First-principles data

isolated slab with 16 metal-atom layers built from bulk P42/nmc HfO2 in the (112) orientation, 3.6 x 3.6 x 5.2 Å reference cell for hkl, uncovered surfaces, symmetry kept fixed
functional: r2SCAN+rVV10
remark: not checked against measurements; keeps its phase only while its symmetry is held; the k-mesh can miss a band edge
average ionization potential of the two surfaces: 5.61 eV
χ (mean of both faces): 1.46 eV
calculated band gap (counting any surface states): 4.15 eV

a free-standing (100) film of 2 cation layers cut from monoclinic (P21/c) Hf0.5Zr0.5O2, Hf and Zr in alternate planes, bare
functional: r2SCAN+rVV10
remark: the same calculation in HSE06 missed its lab check; the k-mesh can miss a band edge
ionisation energy I from bulk Ev (mean of top and bottom faces): 7.57 eV

free-standing ZrO2 slab (parent phase: monoclinic P21/c, orientation: (001), cation layers: 6), 1 HCl adsorbed on each surface per 27 Å² cell
functional: HSE06 on r2SCAN+rVV10 geometries
remark: this method missed its lab check; sensitive to the arrangement of H; the k-mesh can miss a band edge
depth of the bulk valence band maximum below the higher of the two surface vacuum levels: 8.38 eV
ionisation energy I from bulk Ev at the face with lower E_vac: 8.34 eV

freestanding (100) film of orthorhombic TiO2 (brookite, space group Pbca) with a thickness of 6 cation layers, indexed with a = 9.2 Å, b = 5.4 Å, c = 5.1 Å, coverage of 1 HCl per 28 Å² on each surface
functional: HSE06 on r2SCAN+rVV10 geometries
remark: this method missed its lab check; sensitive to the arrangement of H; the k-mesh can miss a band edge
ionisation energy I from bulk Ev (mean of top and bottom faces): 9.28 eV

free-standing HfO2 slab (parent phase: monoclinic P21/c, orientation: (-111), cation layers: 6), Hf-site Gd doping at mid-thickness, 2 Gd and 1 vacant O site per 44 Å² of film, uncapped
functional: one-shot HSE06 on r2SCAN+rVV10 orbitals and geometries
remark: not checked against measurements; the k-mesh can miss a band edge; 4f levels left out
ionization energy of the surface with the higher vacuum level: 7.61 eV
E_vac − E_VBM at the surface with the lower E_vac: 7.04 eV
electron affinity of the surface with the higher vacuum level: 2.97 eV
EEA on the low-vacuum-level side of the slab: 2.40 eV
calculated band gap (counting any surface states): 4.64 eV

isolated slab of 4 cation layers cleaved from bulk rutile GeO2 (P42/mnm) along the (110) plane, 2×1 cell of area 36 Å², 2 O on each side replaced one-for-one with NH
functional: one-shot HSE06 on r2SCAN+rVV10 orbitals and geometries
remark: this method missed its lab check; sensitive to the arrangement of H; the k-mesh can miss a band edge
ionisation energy I from bulk Ev (mean of top and bottom faces): 7.31 eV

a free-standing (001) film of 6 cation layers cut from θ (C2/m) Al2O3, indexed on a 11.8 × 2.9 × 5.6 Å cell, 2×1 cell, with 2 × (O replaced by 2 F) on each face per 34 Å² cell
functional: one-shot HSE06 on r2SCAN+rVV10 orbitals and geometries
remark: this method missed its lab check; the k-mesh can miss a band edge
ionisation energy I from bulk Ev (mean of top and bottom faces): 10.99 eV

a free-standing (100) film of 6 cation layers cut from polar orthorhombic (Pca21) Hf0.5Zr0.5O2, polar axis c, Hf and Zr in alternate planes, 1×2 cell, bare, doped with 1 Ge for Hf per 51 Å² cell, dopants in the outermost cation layer at the face with the lower vacuum level before doping
functional: r2SCAN+rVV10
remark: not checked against measurements; the doped film is only metastable; the k-mesh can miss a band edge
ionisation energy (face with the higher vacuum level before doping): 7.59 eV
ionisation energy (face with the lower vacuum level before doping): 7.32 eV
electron affinity (face with the higher vacuum level before doping): 3.46 eV
electron affinity (face with the lower vacuum level before doping): 3.19 eV
calculated band gap (counting any surface states): 4.13 eV